First-principles data

Formula & Case & Method & Remark & Result \\
\hline
gaseous Rh(thd)⁻ & doublet, anion of: (2,2,6,6-tetramethyl-3,5-heptanedionato)rhodium & ωB97X-D3(BJ) & a ground state's spin is unsure & stockholder (Hirshfeld) charge on Rh -0.33 e; Hirshfeld charge on the 2,2,6,6-tetramethyl-3,5-heptanedionato ligand -0.67 e; net Hirshfeld spin population at the Rh site 0.97; Hirshfeld spin population on the 2,2,6,6-tetramethyl-3,5-heptanedionato ligand 0.04 \\
gaseous Rh(NH2)3⁺ & doublet, cation of: triamidorhodium & ωB97X-D3(BJ) & - & stockholder (Hirshfeld) charge on Rh 0.82 e; Hirshfeld charge per amido ligand 0.06 e; net Hirshfeld spin population at the Rh site 0.95; spin population on each amido ligand from Hirshfeld analysis 0.02 \\
gaseous RhMe2 & name: dimethylrhodium & ωB97X-D3(BJ) & - & stockholder (Hirshfeld) charge on Rh 0.33 e; Hirshfeld partial charge on each Me ligand -0.17 e; net Hirshfeld spin population at the Rh site 0.96; Hirshfeld spin population on each methyl ligand 0.02 \\
gaseous RhCp(PF3)⁻ & doublet, anion of: (cyclopentadienyl)(trifluorophosphine)rhodium & ωB97X-D3(BJ) & - & stockholder (Hirshfeld) charge on Rh 0.00 e; Hirshfeld (stockholder) charge of coordinated cyclopentadienyl -0.56 e; q$_{Hirshfeld}$(PF3) -0.44 e; net Hirshfeld spin population at the Rh site 0.77; Hirshfeld spin density on the cyclopentadienyl ligand 0.14; Hirshfeld spin population on the trifluorophosphine ligand 0.09 \\
gaseous RhO3⁺ & triplet, cation of: rhodium trioxide & ωB97X-D3(BJ) & a ground state's spin is unsure & stockholder (Hirshfeld) charge on Rh 1.10 e; per-atom O Hirshfeld charge -0.03 e; net Hirshfeld spin population at the Rh site 0.95; least positive Hirshfeld spin population of any oxygen atom -0.82; maximum Hirshfeld atomic spin population for O 0.93 \\
gaseous Rh(C2H4)2⁻ & singlet, anion of: bis(ethylene)rhodium & ωB97X-D3(BJ) & - & stockholder (Hirshfeld) charge on Rh 0.01 e; Hirshfeld charge on each ethylene ligand -0.51 e \\
gaseous Rh(MeCp)(C4H6)⁺ & doublet, cation of: (butadiene)(methylcyclopentadienyl)rhodium & ωB97X-D3(BJ) & - & stockholder (Hirshfeld) charge on Rh 0.44 e; Hirshfeld partial charge of the methylcyclopentadienyl (MeCp) ligand 0.30 e; Hirshfeld charge on the butadiene ligand 0.26 e; net Hirshfeld spin population at the Rh site 0.48; Hirshfeld ρ$_{spin}$(MeCp) 0.28; Hirshfeld spin population on the butadiene ligand 0.24 \\
gaseous Rh(Me-amd)(CO)2⁻ & doublet, anion of: dicarbonyl(N,N'-dimethylacetamidinato)rhodium & ωB97X-D3(BJ) & - & stockholder (Hirshfeld) charge on Rh 0.14 e; Hirshfeld charge on the N,N'-dimethylacetamidinato ligand -0.52 e; Hirshfeld charge per carbonyl ligand -0.31 e; net Hirshfeld spin population at the Rh site 0.44; Hirshfeld spin population on the N,N'-dimethylacetamidinato ligand 0.12; Hirshfeld spin density on each carbonyl ligand 0.22 \\
gaseous RhOBr⁺ & quartet, cation of: bromooxorhodium & ωB97X-D3(BJ) & a ground state's spin is unsure & stockholder (Hirshfeld) charge on Rh 0.82 e; stockholder (Hirshfeld) charge on O -0.07 e; stockholder (Hirshfeld) charge on Br 0.24 e; net Hirshfeld spin population at the Rh site 1.45; net Hirshfeld spin population at the O site 0.95; net Hirshfeld spin population at the Br site 0.60 \\
gaseous RhCl(NH2)⁺ & triplet, cation of: amidochlororhodium & ωB97X-D3(BJ) & - & stockholder (Hirshfeld) charge on Rh 0.82 e; stockholder (Hirshfeld) charge on Cl -0.06 e; Hirshfeld fragment charge of the amide (NH2) ligand 0.24 e; net Hirshfeld spin population at the Rh site 1.41; net Hirshfeld spin population at the Cl site 0.11; net spin population on the amido moiety in the Hirshfeld scheme 0.48 \\
gaseous RhF & name: rhodium monofluoride & ωB97X-D3(BJ) & - & stockholder (Hirshfeld) charge on Rh 0.39 e; stockholder (Hirshfeld) charge on F -0.39 e; net Hirshfeld spin population at the Rh site 1.86; net Hirshfeld spin population at the F site 0.14 \\
gaseous RhCp(CO)(PH3)⁺ & doublet, cation of: carbonyl(cyclopentadienyl)(phosphine)rhodium & ωB97X-D3(BJ) & - & stockholder (Hirshfeld) charge on Rh 0.32 e; Hirshfeld (stockholder) charge of coordinated cyclopentadienyl 0.27 e; Hirshfeld fragment charge of CO 0.09 e; phosphine Hirshfeld charge 0.32 e; net Hirshfeld spin population at the Rh site 0.61; Hirshfeld spin density on the cyclopentadienyl ligand 0.29 \\